formula  space group  method  result
Zr8B5AsN4  P63/mmc  r2SCAN  bulk modulus 220 GPa
ZnCa₈Ba₇O₁₆  Pm, #6  r2SCAN0  computed E_gap 4.99 eV
WNb₆Ta₉Cu₁₆O₄₈  C2, #5  r2SCAN  crystal density 6.26 g/cm^3; formation energy with respect to competing phases 61 meV/atom; crystal binding energy relative to isolated atoms 6.14 eV/atom
Sc₃O₄F  C2/m, #12  HSE06  computed minimum direct energy gap 6.38 eV